DFT results

Fe4Mn3Pt (P4/mmm, #123) by PET-OMat-S (machine-learned potential) => C44 122.5 GPa, highest Γ-point phonon frequency of the simulation cell 291.7 cm⁻¹
CdZn4S5 (R3m, #160) by Stillinger-Weber (force field) => C44 25.04 GPa
Hf2ZrCN2 (I4mm, #107) by SevenNet-0 (machine-learned potential) => C44 89.41 GPa
rhombohedral NaNbO3 (R3c, #161) by DFT (PBEsol) => C44 42.61 GPa, Poisson's ratio (Voigt–Reuss–Hill average) 0.300, longitudinal wave speed cL in a polycrystal 6.443 km s⁻¹, transverse wave speed cT in a polycrystalline solid 3.446 km s⁻¹, Debye temperature (elastic) 501.7 K
TlGaGe2Te2 (R3m) by PET-MAD-S 1.6+D3(BJ) (machine-learned potential) => C44 11.30 GPa, Poisson's ratio (Voigt–Reuss–Hill average) 0.259
Al2S3 (R-3c, #167) by r2SCAN+rVV10 => C44 54.40 GPa, Poisson's ratio (Voigt–Reuss–Hill average) 0.265, longitudinal wave speed cL in a polycrystal 8.057 km s⁻¹, transverse wave speed cT in a polycrystalline solid 4.559 km s⁻¹, Debye temperature (elastic) 585.6 K
Sr5Ta2Nb2O15 (P-3m1, #164) by SevenNet-l3i5+D3(BJ) (machine-learned potential) => C44 28.56 GPa, highest Γ-point phonon frequency of the simulation cell 868.3 cm⁻¹
NaLaO2 (I4_1/amd, #141) by DFT (PBE) => C44 39.03 GPa, Poisson's ratio (Voigt–Reuss–Hill average) 0.308, longitudinal wave speed cL in a polycrystal 5.235 km s⁻¹, transverse wave speed cT in a polycrystalline solid 2.758 km s⁻¹, Debye temperature (elastic) 359.4 K